Simulation summary

Crystal, Symmetry, Method, Calculated bandgap [eV]
Rb₂SnS₃, "C2/m, No. 12", HSE06, 3.41
CsTlGeBr4, I4mm, r²SCAN+rVV10, 1.27